DFT results

Formula & Space group & Method & Remark & Magnetic moment [μB per atom] \\
\hline
Sr2MgPt2 & Immm & r2SCAN & - & 0.00 \\
Mo2O3 & Pbcn & r2SCAN & - & 0.00 \\
Ta5Sn2C4 & R-3m & r2SCAN & - & 0.00 \\
Ga2SbAs & Pmc21 & r2SCAN & - & 0.00 \\
CuAl2Si4O12 & C2 & r2SCAN+U+rVV10 & the magnetic order is undecided & 0.05 \\
Ca7CuV4O12 & P3m1 & HSE06 & - & 0.00 \\
LuMo(PO4)3 & R3c & r2SCAN & - & 0.00 \\
HfSiTe & I4/mmm & r2SCAN+D4 & - & 0.00 \\
Bi4Ta3IO16 & P1 & r2SCAN+rVV10 & - & 0.00 \\
SrCa2BiN & P4/mmm & PBEsol & - & 0.00 \\
Th3PaC4 & Cm & r2SCAN & - & 0.00 \\
NiAuGa & P4mm & r2SCAN+rVV10 & - & 0.00 \\
Ni11CuSn2Te4 & P4mm & r2SCAN & the magnetic order is undecided & 0.05 \\
Cu2TaO4 & P-1 & r2SCAN+U+rVV10 & - & 0.00 \\
Na2NiSnO4 & P2/c & r2SCAN+U & - & 0.00 \\
BaZrO3 & Imma & r2SCAN & - & 0.00 \\
UO3 & Pm-3m & r2SCAN & - & 0.00 \\
LuNiSn & Pnma & r2SCAN & - & 0.00 \\
Na4Al3Ge3HO12 & P-43n & r2SCAN & - & 0.00 \\
K12Cd6Te11 & P1 & r2SCAN & - & 0.00 \\
NaSnP & P6_3mc & r2SCAN+rVV10 & - & 0.00 \\
Ti2GeSi3 & Pmma & PBEsol & - & 0.00 \\
CsTl3Zn2B4O10 & P-1 & r2SCAN & - & 0.00 \\
BaSrZr8Tc6Bi2 & Pmma & r2SCAN & - & 0.00 \\
CuSi5(P2O7)6 & P-1 & r2SCAN & the magnetic order is undecided & 0.02 \\
Ag21Cd3Si7BO32 & R3 & r2SCAN & the magnetic order is undecided & 0.09 \\
Zn7BeTeSe7 & P1 & r2SCAN & - & 0.00 \\
NbRuGe & Pnma & r2SCAN & - & 0.00 \\
SrYSb & P4/nmm & r2SCAN+rVV10 & the magnetic order is undecided & 0.39 \\
KPt6Si4 & P6/mmm & r2SCAN & - & 0.00 \\
MgBe4Se2S3 & P3m1 & r2SCAN+rVV10 & - & 0.00 \\
Ti2VB8 & C2/m & r2SCAN & - & 0.00 \\